## gaseous HfCpF, name: (cyclopentadienyl)fluorohafnium
binary-encounter-Bethe (BEB) theory on G0W0 levels//ωB97X-D3(BJ) results
remark: not checked against measurements; spin-contaminated
⟨σ<sub>ion</sub> v⟩ for Maxwellian electrons at kT_e = 2 eV: 1.9e-15 m³/s
⟨σ<sub>ion</sub> v⟩ for Maxwellian electrons at kT_e = 3 eV: 9e-15 m³/s
⟨σ<sub>ion</sub> v⟩ for Maxwellian electrons at kT_e = 5 eV: 3.8e-14 m³/s
⟨σ<sub>ion</sub> v⟩ for Maxwellian electrons at kT_e = 10 eV: 1.5e-13 m³/s

## a-InGaO (In:Ga = 1:5), Ga atom (bonded to 4 O at 1.81 to 1.98 Å), sample 3, generated by quenching, no defect introduced
HSE06 on r²SCAN geometries results
remark: such values missed their lab check; a learned potential made the glass
⁷¹Ga C_Q: -25.4 MHz

## α-cristobalite SiO2(101) with 4.9 NH2 per nm², etch step (*O)2SiF2 + HF(g) + HF(g) → (*O)SiF3 + *OH + HF(g) (HF breaking the Si-O back bond, with a second HF as the proton's relay; once the site has reacted with 1 HF), 1.63 nm² cell
HSE06-D3(BJ)//r²SCAN+rVV10 with a ωB97M-V cluster correction results
remark: r2SCAN+rVV10 missed its lab check on barriers; a higher saddle may lie on the way; the surface is metastable, as it has a lower form
forward barrier from the adsorbed state: 1.49 eV
barrier height relative to the separated reactants: 0.21 eV
ΔE‡_rev (adsorbed products → TS): 0.84 eV

## HCHO on acac-precovered Ru(0001) (2.5 acac/nm²), 1.59 nm² cell, acac: acetylacetonate
RPBE//rev-vdW-DF2 results
remark: the same calculation in rev-vdW-DF2 missed its lab check on clean surfaces
E<sub>ads</sub> (negative if bound): -0.18 eV

## hydroxylated anatase TiO<sub>2</sub>(001) surface (4.7 terminal OH/nm²), F atom (bonded to Mo, and to Ti of the surface; F-Mo 2.06 Å, F-surface Ti 2.03 Å) of intact adsorbed MoF6, surface concentration Γ = 0.78 nm⁻²
HSE06 ΔSCF on r²SCAN+rVV10 geometries results
remark: not checked against measurements; the real surface's full reconstruction is left out; at best metastable, as a reacted form is lower
F 1s XPS chemical shift referenced to the F atom bonded to Mo in the free MoF<sub>6</sub> molecule: -2.16 eV

## PtSSe (S-Pt-Se from the bottom) on HfS<sub>2</sub> bilayer in AbC AbC stacking, stacking written from the bottom layer up, anion sites capitalized, lattice mismatch fully accommodated by strain
HSE06 on r²SCAN+rVV10 geometries results
remark: not checked against measurements
calculated band-gap energy: 1.63 eV

## diamond cubic Si in Fd-3m, Zn on Si's site next to interstitial Cr, charge -1, spin 5/2, about C3v symmetry, nucleus: Si with 4 Si at 2.36 to 2.41 Å and 1 Cr at 2.77 Å, 2.77 Å from the atom with the most spin, mean of 3 alike
DFT-HSE06 results
net spin within the atom's Voronoi cell: 0.052 electrons
atomic s spin population ρ<sub>s</sub> (PAW sphere): -0.001 electrons
N<sub>p</sub>↑ − N<sub>p</sub>↓ in the atom's PAW sphere: 0.004 electrons
d-projected spin magnetization within the atom's PAW sphere: 0.005 electrons

## phosphorus occupying one selenium site in a single layer of 2H-WSe<sub>2</sub> in vacuum with both in-plane lattice constants expanded by 2%
DFT-HSE06 results
remark: such values missed their lab check
charge-state transition level (0/-) referenced to the VBM: 0.68 eV
charge-state transition level (0/-) under the CBM: 1.11 eV
(0/-1) transition level referenced to vacuum: -4.88 eV

## trigonal Ta<sub>2</sub>N in #162, Ar bound to the Ta vacancy, Ar adjacent to 4 N and 5 Ta
PBEsol on rescaled r²SCAN geometries results
remark: not checked against measurements; the lowest interstitial has a host atom off its site, which may take a high barrier to reach; in the undisturbed crystal it would dissolve less, bind to vacancies more strongly and perhaps move faster
ZPE-uncorrected E<sub>bind</sub>(Ar_i–vacancy) with attraction taken as positive: 6.49 eV
energy released when the vacancy captures an interstitial Ar atom (positive if exothermic, with r²SCAN zero-point correction): 6.49 eV

## bare amorphous Al2O3, ligand transfer O* + SF4 → O-SF3* + F*, which hands F to a top Al atom (originally bonded to 3 O), 1.11 nm² cell
rev-vdW-DF2//r²SCAN+rVV10 results
remark: not checked against measurements; one patch of a glass that a learned potential made
ΔE<sub>rxn</sub> (separated reactants → product): -2.09 eV

## HfF<sub>4</sub>(100) facet, reaction Hf* + 4 F* + NH3(g) → Hf vacancy + HfF3(NH2)(g) + HF(g) at a top Hf atom (originally bonded to 6 F), simulation cell with a 1.52 nm² cross-section parallel to the surface
HSE06-D3(BJ)//r²SCAN+rVV10 results
remark: r2SCAN+rVV10 missed its lab check on which materials etch
ΔE<sub>overall</sub> per atom removed: 4.34 eV

## m-HfO<sub>2</sub>, vanadium atom occupying a Hf lattice site, charge -2, spin 3/2, about C1 symmetry, nucleus: O with 2 Hf at 1.96 to 2.06 Å and 1 V at 2.04 Å, 2.04 Å from the atom with the most spin
DFT-HSE06 results
isotropic ¹⁷O HFCC: 3.18 MHz
¹⁷O anisotropic HFCC A<sub>aniso</sub> (A∥ = A<sub>iso</sub> + 2A_aniso): -0.65 MHz
¹⁷O C<sub>Q</sub>: 0.38 MHz
asymmetry parameter of the electric-field-gradient (EFG) tensor: 0.84
net spin within the atom's Voronoi cell: 0.040 electrons
atomic s spin population ρ<sub>s</sub> (PAW sphere): -0.001 electrons

## gaseous BaI2, name: barium diiodide
G0W0@ωB97X-D3(BJ)//ωB97X-D3(BJ) results
ionization energy of occupied level 1, counted from the highest, degenerate levels grouped: 9.0 eV

## bare bixbyite In2O3(111), etch step *InF + HF(g) → *InF-F + H (on 1 O) (HF splitting its H-F bond; once the site has reacted with 1 HF), 1.78 nm² cell
r²SCAN+rVV10 results
remark: not checked against measurements; no saddle was found; the barrier from the intact adsorbed state is unknown
activation energy relative to the start of the reaction path: 0.00 eV

## Si-H bond scission in Si(SiH<sub>3</sub>)F<sub>2</sub>-H by HF<sub>2</sub>⁻ and NH<sub>4</sub>⁺ in aqueous solution (model of silicon), 3 extra explicit H2O, [preassociated etchant] = 1 M, associative mechanism
PBE0-D3(BJ)/SMD//B3LYP-D4 results
remark: this method missed its lab check; no saddle was found, so a constrained structure stands in for it
ΔG‡(TS1) vs. separated reactants (Si–F formation, 25 °C): 31.9 kJ mol⁻¹

## interfacial Nb in the Rh(111)/SiO<sub>2</sub>(0001) coincidence interface (crystalline SiO<sub>2</sub>, α-quartz structure, O-terminated), one solute atom per 0.81 nm², with SiO<sub>2</sub> strained -1.5% and -1.5% to fit a 13:4 surface-cell match at 13.9° rotation
RPBE results
remark: not checked against measurements; an idealized interface, with no sites tried inside the SiO2; may depend strongly on the coverage
solute binding energy at the most stable site relative to a substitutional site in bulk Rh, negative if bound: -2.41 eV